First-principles data

Ru₆Co₈CuAg in P1, No. 1 / DFT-r2SCAN (remark: doubtful: it includes the strain energy of another functional's geometry) / energy of mixing ΔE_mix (reference states: Ru₃Co₄Ag and Ru₃Co₄Cu, both in space group Cm) 4.856 meV atom⁻¹